First-principles data

TiPdSi2 (space group P21/m), at 3 GPa by DFT-PBEsol → volume per atom 14.4 A^3/atom
Fe3In2 intermetallic (space group No. 166), +1% isotropic strain within the (0001) plane by DFT (r2SCAN) → DOS near EF (about ±0.2 eV) 0.780 states/eV per atom, spin polarization near the Fermi level -54.68 %, maximum site-projected spin moment 2.507 μB
gallium aluminum nitride Ga2AlN3 (space group No. 186) by DFT-PBEsol → unit-cell parameter a 3.158 Å, lattice constant c 15.38 Å, crystal density 5.213 g/cc, average nearest-neighbor distance 1.919 Å, shortest center-to-vertex distance in the Al coordination polyhedron 1.897 Å, d_max from Al to its first coordination shell 1.912 Å
tungsten molybdenum oxide WMoO6 (space group No. 129), +0.5% isotropic strain within the (110) plane by DFT-PBEsol (remark: without LO-TO splitting) → maximum zone-center phonon frequency (no LO-TO splitting) 1036 cm^-1
zirconium(IV) selenide (ZrSe2), nanosheet by DFT-PBEsol → average nearest-neighbor distance 2.674 Å, vertical distance between the top and bottom atoms 3.157 Å, unit-cell parameter a 3.739 Å, ⟨dNN⟩ (Zr site, 6-fold coordination) 2.674 Å
In2AsSb (space group No. 115) by vdW-DF-cx → volume per atom 32.3 A^3/atom
SnSi2C3 (space group No. 156) by RPBE+D3 → volume per atom 12.7 A^3/atom
antifluorite Li2Se (space group Fm-3m) by DFT-PBEsol → electron effective mass 0.37 m_e
LaGd3S6 (space group P3m1) by MACE-MPA-0 (machine-learned potential) → c44 37.25 GPa
rock-salt mercury(II) telluride (space group No. 225) by DFT-PBE → bulk modulus K 47 GPa [experimental value: HgTe (zincblende, F-43m): bulk modulus = 47.5 GPa (low-temperature limit)]
Be3HgO4 (space group Amm2) by DFT-PBE → orientationally averaged effective hole mass (harmonic average) 1.080 m_e
In3BN4 (space group No. 156) by DFT-PBEsol → lowest zone-centre optic mode frequency (negative when imaginary) -281.8 cm^-1
body-centered cubic gold by DFT-PBE → DOS near EF (about ±0.2 eV) 0.292 states/eV per atom, average Fermi velocity 13.73 10⁵ m/s, structural energy difference ΔE relative to the fcc phase 19.02 meV/atom
Ga2Ni2Sn intermetallic (space group No. 127) by DFT-PBE → DOS near EF (about ±0.2 eV) 0.436 states/eV per atom
cesium gold indium bromide Cs2AuInBr6 (space group No. 139), with the lattice vectors of Cs2AgInBr6 by DFT-PBE (remark: without LO-TO splitting) → maximum zone-center phonon frequency (no LO-TO splitting) 196 cm^-1
ReSTe, nanosheet by DFT-PBE (remark: doubtful) → work function 3.77 eV
gold nickel boride AuNiB (space group No. 31) by SevenNet-l3i5 (machine-learned potential) (remark: doubtful: it relaxed to a cell whose proportions differ from the given one's by over 8%) → volume per atom 12.2 A^3/atom
MnPtIn intermetallic (space group No. 194) by AM05 (remark: doubtful: it includes the strain energy of another functional's geometry) → formation energy -0.13 eV/atom
titanium tantalum silicide TiTaSi4 (space group No. 11), P21/m ordered phase, 67% dissimilar pairs by vdW-DF-C09 (remark: doubtful: it includes the strain energy of another functional's geometry) → formation energy -0.49 eV/atom
vacancy-ordered double perovskite rubidium hexachlorotellurate(IV), -2.4% isotropic strain within the (001) plane by AM05 → calculated smallest direct gap 2.644 eV
wurtzite CdTe (space group P63mc) by DFT-PBE → c33 62.27 GPa, c44 10.89 GPa, isotropic Poisson ratio (VRH) 0.335, isotropic aggregate VP 3.081 km/s, polycrystalline shear wave velocity 1.534 km/s, θD from the mean sound velocity 154.8 K [experimental value: CdTe (F-43m): Poisson's ratio = 0.4; CdTe (cubic, F-43m): Debye temperature = 160 K; CdTe (zincblende, F-43m): longitudinal speed of sound = 3.4 km/s (300 K), transverse speed of sound = 1.7 km/s (300 K)]
titanium vanadium tungsten silicide Ti2VWSi8 (space group No. 21) by DFT (r2SCAN) → crystal density 5.723 g/cc, average nearest-neighbor distance 2.491 Å, unit-cell parameter a 8.159 Å, b lattice parameter 8.475 Å, lattice constant c 4.659 Å, ⟨dNN⟩ (W site, 10-fold coordination) 2.661 Å
calcium magnesium copper sulfide CaMgCuS3 (space group No. 190) by DFT-PBE → crystal density 2.918 g/cc, average nearest-neighbor distance 2.399 Å, unit-cell parameter a 6.351 Å, lattice constant c 7.302 Å
K2PdC2 (space group P-3m1), +2.4% uniaxial strain along [0001] by DFT-PBE → volume per atom 24.8 A^3/atom